Simulation summary

monoclinic HfO2 in #14, Sn incorporated on the Hf sublattice, charge -2, atom: O with 2 Hf at 1.98 to 2.07 Å and 1 Sn at 2.16 Å, 2.2 Å from the defect by r2SCAN → ground-state Bader charge of O -1.29 e, O Bader charge variation ΔQ with respect to the perfect lattice 0.00 e
an adlayer of NO on Si-terminated Mo5Si3(110), 1.01 nm² cell by RPBE//rev-vdW-DF2 (remark: not checked against measurements) → ΔE_ads per adsorbate (mean, 1.0 nm^-2, negative = exothermic) -1.98 eV, ΔE_ads per adsorbate (mean, 4.0 nm^-2, negative = exothermic) -1.80 eV, ΔE_ads per adsorbate (mean, 5.0 nm^-2, negative = exothermic) -1.63 eV, ΔE_ads per adsorbate (mean, 6.0 nm^-2, negative = exothermic) -1.59 eV
thermal ALD of Ni2Si on Ni-terminated δ-Ni2Si(100) (axes b < a < c) from Ni(iPr-dad)2, then Si2Cl6, then H2, doses: 10 Pa for 2 s then 100 Pa for 10 s then 100 Pa for 10 s, with 5 s purges, iPr-dad: 1,4-diisopropyl-1,4-diazabutadiene by a mean-field microkinetic model on RPBE//rev-vdW-DF2 (worse than guessing on published processes) (remark: this model missed its lab check; growth from the precursor alone may be false; the model has no sink for the precursor's carbon, so any that stays limits growth; some by-products' volatility is assumed; no growth of Ni2Si; that may be false, as this functional puts deposition too far uphill) → net growth per cycle (GPC) of Ni at 400 °C 0.00 atoms/nm², net growth per cycle (GPC) of Si at 400 °C 0.00 atoms/nm²
gas-phase reaction LaCp2Cl → LaCp2 + Cl by a collision-limit estimate on CCSD(T)//PBE0-D3(BJ) (remark: not checked against measurements; a large T1 diagnostic) → log10 of an upper bound on the high-pressure rate constant in s⁻¹ at 200 °C -42.6, log10 of an upper bound on the high-pressure rate constant in s⁻¹ at 300 °C -32.5, log10 of an upper bound on the high-pressure rate constant in s⁻¹ at 400 °C -25.3
clean (111) surface of iridium, surface Ir atom (bonded to H and 9 Ir; level with the adsorbate-free surface's top heavy atom; one of 2 alike) beside reacted Si2H6 (split into H2Si2 (on Ir) and 4 × H (on Ir)), adsorbed at a surface density of 0.98 × 10¹⁴ per cm² by PBEsol ΔSCF on r2SCAN+rVV10 geometries (remark: its lab check passed, but had no case like this; other products may be lower) → Ir 4f7/2 core-level binding energy (CLBE, Fermi-level reference, aligned to one measured peak) 60.36 eV, XPS chemical shift of Ir 4f7/2 from the substrate component -0.45 eV
SiClF adsorbate on the Co/Si-terminated CoSi(100) facet by rev-vdW-DF2 → net atoms-in-molecules (AIM) charge of the adsorbate -0.06 e, adsorbate-induced work function change, one adsorbate per 1.17 nm² 0.29 eV, top harmonic vibrational frequency of the adsorbed species 808 cm⁻¹
a bilayer of α-In2Se3 (fourfold side up) on α-In2Se3 (fourfold side down) sliding from AbBcA BaCcB to AbBcA CbAaC stacking, at -2% biaxial strain, sites lettered from the bottom, anions in capitals by HSE06-D3(BJ) on r2SCAN+rVV10 geometries (remark: not checked against measurements; a layer's own planes slip at some shifts, so it may keep its form only by symmetry) → change in the electrostatic potential offset (upper vacuum plateau minus lower) -26.7 mV, switchable out-of-plane polarization P_2D (half the absolute change in dipole per area) 0.118 pC/m
otherwise H-passivated Si(001)-(2×1) surface, band of the scissor of AsH2 bonded to Ge (one mode per cell) at the reacting site after the step AsH3(g) → AsH2* + H* (at the two atoms of one dimer (bare Ge and bare Ge)), supercell cross-section 2.4 nm² by PBEsol (remark: not checked against measurements; the product may have lower forms; rough, from few k-points) → IIR per cell (in-plane, x + y) 22 km/mol